First-principles data

Compound, Space group, Theory, Remark, ΔH_mix relative to MgSiO3 (C2/m) and ZnSiO3 (C2/m) [meV/atom]
MgZnSi2O6, "Cm, No. 8", DFT (PBEsol), doubtful: the cell and its end members may not have kept one structure, 3.040